First-principles data

When HfNb (phase not stated) is measured, the band gap is 0 eV (a metal, no gap). We ran HSE06 on HfNb [Cmmm, orthorhombic] and found that its calculated band gap is 0.00 eV.
When BaCaAg₂Te₂F₂ [P4mm, tetragonal] is calculated with r2SCANh, the calculated band gap is 2.36 eV.
When double perovskite CaHe₂ZrF₆ is calculated with PBEsol+U, the calculated band gap is 6.95 eV.
When CsKHgO₂ [I4mm, tetragonal] is calculated with B3LYP, the calculated band gap is 3.77 eV.
When Li₂In [Cmcm, orthorhombic] is calculated with HSE12, the calculated band gap is 0.00 eV.
When Al₄Ga₂Sb₅As [R3, rhombohedral] is calculated with HSE06, the calculated band gap is 1.30 eV.
When K₃AuI₂ [I4/mmm, tetragonal] is calculated with PBEsol, the calculated band gap is 3.05 eV.
When Sn₂OFBr [Cmme, orthorhombic] (+5.4% [010]/[001] shear strain) is calculated with HSE06, the calculated band gap is 2.46 eV.
We ran optB88-vdW on TiPtSe₄ [P3̄m1, trigonal] and found that its calculated band gap is 0.00 eV.
When TaNiGe₂ [P4/mmm, tetragonal] is calculated with HISS, the calculated band gap is 0.00 eV.
As measured, unstrained BeO (wurtzite, P63mc) has a band gap of 10.59 eV. When BeO [P4₂/mnm, tetragonal] (-0.5% [001] uniaxial strain) is calculated with HSE06, the calculated band gap is 9.13 eV.
We ran HISS+SOC on Sr2NH [P-3m1] and found that its calculated band gap is 3.00 eV.